Simulation summary

Task: estimate the ωB97M-V/SMD//B3LYP-D4 result for aqueous acid attack by H₃O⁺ on cluster-modeled AlN (AlCl₂(H₂O)-NH₂) with hydrolytic Al-N bond rupture (3 additional explicit water molecules, 1 M etchant, hydrolysis) (remark: this method missed its lab check; the metal has fewer neighbors than in many solids, so may react far more easily than its film; the metal may hold too few waters; ωB97M-V's barriers on metals are below measured ones).
Answer: Gibbs energy of activation at 25 °C taken as the largest increase from the reactants or any preceding minimum 59.7 kJ mol⁻¹ and lg(k/s⁻¹) per bond from Eyring theory at 25 °C and c(etchant) = 1 mol/L 2.3

Q: What does r2SCAN-D4/SMD//B3LYP-D4 give for F⁻-induced Si-Ge bond rupture with NH₄⁺ present in the SiH₂(GeH₃)-GeH₃ cluster model of SiGe in aqueous media (explicit solvation by 3 extra waters, 1 molar etchant in preassociated form, associative channel) (remark: this method missed its lab check; ωB97M-V's barriers for Ge and SiGe are far above those from measured etch rates)?
A: The Gibbs energy of activation at 25 °C taken as the largest increase from the reactants or any preceding minimum is 83.9 kJ mol⁻¹ and the log10 of the per-bond transition state theory rate in s⁻¹ at 25 °C with 1 M preformed etchant complex is -1.9.

Task: estimate the LC-ωPBE-D3(BJ)/SMD//B3LYP-D4 result for the NH₃-aided aqueous reaction of water with the SiGe model cluster GeH(SiH₃)(OH)-SiH₃ that breaks the Ge–Si bond (1 M etchant, 3 more waters treated explicitly, associative channel) (remark: this method missed its lab check; ωB97M-V's barriers for Ge and SiGe are far above those from measured etch rates).
Answer: Gibbs energy of activation at 25 °C taken as the largest increase from the reactants or any preceding minimum 132.1 kJ mol⁻¹ and lg(k/s⁻¹) per bond from Eyring theory at 25 °C and c(etchant) = 1 mol/L -10.4

Task: estimate the PBE0-D3(BJ)/SMD//B3LYP-D4 result for the oxidative attack of Br₂ on the Zn–Se bond of the Zn(OH)(H₂O)₂–SeH cluster model of ZnSe in water (stepwise oxidation mechanism, 3 additional explicit waters, etchant concentration 1 mol/L) (remark: this method missed its lab check; the metal has fewer neighbors than in many solids, so may react far more easily than its film; the metal may hold too few waters; ωB97M-V's barriers on metals are below measured ones).
Answer: Gibbs energy of activation at 25 °C taken as the largest increase from the reactants or any preceding minimum 21.0 kJ mol⁻¹ and lg(k/s⁻¹) per bond from Eyring theory at 25 °C and c(etchant) = 1 mol/L 9.1

Task: estimate the ωB97M-V/SMD//B3LYP-D4 result for the oxidation of the Si–Si bond in the silicon cluster model SiH₂(SiH₃)-SiH₃ by HO₂⁻ in aqueous solution (etchant conc. 1 M, multistep oxidation, 0 extra explicit H2O) (remark: this method missed its lab check; with so few waters the barrier may be far off).
Answer: Gibbs energy of activation at 25 °C taken as the largest increase from the reactants or any preceding minimum 30.4 kJ mol⁻¹ and lg(k/s⁻¹) per bond from Eyring theory at 25 °C and c(etchant) = 1 mol/L 7.5

Q: What does LC-ωPBE-D3(BJ)/SMD//B3LYP-D4 give for H₂PO₄⁻ attack on a Si(CH₃)₃-NHSiH₃ cluster representing SiCN with Si–N bond rupture in aqueous medium (1 M etchant, +3 explicit H2O, direct reaction, no adduct formed) (remark: this method missed its lab check; ωB97M-V's Si-N barriers are far below those from measured etch rates)?
A: The Gibbs energy of activation at 25 °C taken as the largest increase from the reactants or any preceding minimum is 83.5 kJ mol⁻¹ and the lg(k/s⁻¹) per bond from Eyring theory at 25 °C and c(etchant) = 1 mol/L is -1.8.

Task: estimate the ωB97M-V/SMD//B3LYP-D4 result for the aqueous oxidation of the Si-P bond of SiH2(OH)-PH2 (a cluster model of phosphorus-doped silicon) by H2O2 with HCl (extra explicit H2O: 3, etchant: 1 M and preassociated, oxidation: multistep) (remark: this method missed its lab check).
Answer: Gibbs energy of activation at 25 °C taken as the largest increase from the reactants or any preceding minimum 98.8 kJ mol⁻¹ and log10 of the per-bond transition state theory rate in s⁻¹ at 25 °C with 1 M preformed etchant complex -4.5

Task: estimate the r2SCAN-D4/SMD//B3LYP-D4 result for the attack of two HF molecules in water that cleaves the Hf–O bond of Hf(OH)₃-OHf(OH)₃ (a molecular model of HfO₂) (etchant conc. 1 M, its parts pre-associated, 3 added explicit waters, alternate to the lowest path located, metal takes up the entering group first) (remark: this method missed its lab check; the metal has fewer neighbors than in many solids, so may react far more easily than its film; the metal may hold too few waters; ωB97M-V's barriers on metals are below measured ones; forms with a further bridge, which can be much lower, were left out).
Answer: Gibbs energy of activation at 25 °C taken as the largest increase from the reactants or any preceding minimum 53.5 kJ mol⁻¹